LAK on r²SCAN geometries run on amorphous oxide of Ga and Zn in the atomic ratio 1:2, H atom (neighbours Ga at 1.58 Å (which has 3 O), Zn at 1.90 Å (3 O); nearest O at 2.54 and 2.71 Å) at an O vacancy holding one H (charge +1; as H on metal; the missing O was bonded to 1 Ga and 2 Zn; nearest metals Ga at 1.7 Å, Zn at 2.0 Å, Zn at 2.1 Å, Ga at 3.0 Å and Zn at 3.4 Å) (remark: such values missed their lab check, which had only other elements; a learned potential made the glass) finished: ²H quadrupolar coupling constant (C_Q) = 0.083 MHz, quadrupole asymmetry parameter η = 0.28
LAK on r²SCAN geometries run on amorphous InGaZnO_x (In/Ga/Zn molar ratio 3/1/1), H atom (neighbours In at 1.90 Å (which has 5 O), In at 2.00 Å (5 O); nearest O at 2.51 and 2.57 Å) at interstitial H (charge -1; as H on metal; nearest metals In at 1.9 Å, In at 2.0 Å, Zn at 2.7 Å, Ga at 2.9 Å and In at 3.4 Å) (remark: such values missed their lab check, which had only other elements; a learned potential made the glass; usually not the lowest form at this charge) finished: ²H quadrupolar coupling constant (C_Q) = 0.038 MHz, quadrupole asymmetry parameter η = 0.65
HSE06 on r²SCAN geometries run on amorphous oxide of In and Ga in the atomic ratio 1:5, H atom (neighbours Ga at 1.54 Å (which has 3 O); nearest O at 2.56 and 2.64 Å) at interstitial H (charge -1; as H on metal; nearest metals Ga at 1.5 Å, Ga at 3.0 Å, Ga at 3.0 Å, Ga at 3.2 Å and Ga at 3.3 Å) (remark: such values missed their lab check, which had only other elements; a learned potential made the glass; usually not the lowest form at this charge) finished: ²H quadrupolar coupling constant (C_Q) = 0.081 MHz, quadrupole asymmetry parameter η = 0.02
LAK on r²SCAN geometries run on amorphous oxide of In and Zn in the atomic ratio 5:1, H atom (neighbours Zn at 1.67 Å (which has 3 O), In at 2.18 Å (4 O); nearest O at 2.84 and 2.90 Å) at an O vacancy holding two H (charge +2; as one H on metal and a hydroxyl; the missing O was bonded to 2 In and 1 Zn; nearest metals Zn at 1.8 Å, In at 2.2 Å, In at 2.5 Å, In at 3.4 Å and In at 3.4 Å) (remark: such values missed their lab check, which had only other elements; a learned potential made the glass) finished: ²H quadrupolar coupling constant (C_Q) = 0.042 MHz, quadrupole asymmetry parameter η = 0.58
LAK on r²SCAN geometries run on amorphous In-Ga-Zn oxide (In:Ga:Zn = 2:1:3), H atom (of a hydroxyl; nearest O at 0.975 and 2.00 Å; its O has In at 2.16 Å (which has 6 O), In at 2.20 Å (6 O), In at 2.36 Å (6 O)) at interstitial H (charge +1; as a hydroxyl; nearest metals In at 2.5 Å, Zn at 2.6 Å, In at 2.6 Å, Zn at 2.7 Å and Zn at 2.8 Å) (remark: such values missed their lab check, which had only other elements; a learned potential made the glass) finished: ²H quadrupolar coupling constant (C_Q) = 0.266 MHz, quadrupole asymmetry parameter η = 0.05
LAK on r²SCAN geometries run on amorphous InGaZnO_x (In/Ga/Zn molar ratio 1/4/1), H atom (of a hydroxyl; nearest O at 0.980 and 1.98 Å; its O has Ga at 1.91 Å (which has 5 O), Ga at 1.95 Å (5 O)) at interstitial H (charge -1; as a hydroxyl; nearest metals Ga at 2.4 Å, Ga at 2.6 Å, Zn at 2.7 Å, Ga at 2.8 Å and In at 3.0 Å) (remark: such values missed their lab check, which had only other elements; a learned potential made the glass; it may ionize in a larger cell; metals trap two of the electrons, and in HSE06 such forms are almost never as stable as charge +1) finished: ²H quadrupolar coupling constant (C_Q) = 0.249 MHz, quadrupole asymmetry parameter η = 0.07
LAK on r²SCAN geometries run on amorphous InGaZnO4 (cooled at 3 K/ps), H atom (neighbours Zn at 1.72 Å (which has 4 O), In at 1.96 Å (5 O); nearest O at 2.58 and 2.58 Å) at an O vacancy with one H 4.4 Å away (charge +1; as H on metal; the missing O was bonded to 2 Ga and 1 Zn; the metals nearest to the vacant site are Ga at 1.8 Å, Ga at 2.0 Å, Zn at 2.7 Å, Zn at 2.9 Å and Zn at 3.2 Å) (remark: such values missed their lab check, which had only other elements; a learned potential made the glass) finished: ²H quadrupolar coupling constant (C_Q) = 0.037 MHz, quadrupole asymmetry parameter η = 0.62
LAK on r²SCAN geometries run on amorphous oxide of In and Zn in the atomic ratio 1:1, H atom (neighbours Zn at 1.62 Å (which has 3 O), In at 2.12 Å (5 O), Zn at 2.21 Å (4 O); nearest O at 2.63 and 2.70 Å) at an O vacancy holding two H (charge 0; as two H on metals; the missing O was bonded to 2 In and 2 Zn; nearest metals Zn at 2.0 Å, In at 2.1 Å, Zn at 2.5 Å, In at 2.7 Å and In at 3.4 Å) (remark: such values missed their lab check, which had only other elements; a learned potential made the glass; the structure isn't a minimum in HSE06) finished: ²H quadrupolar coupling constant (C_Q) = 0.057 MHz, quadrupole asymmetry parameter η = 0.12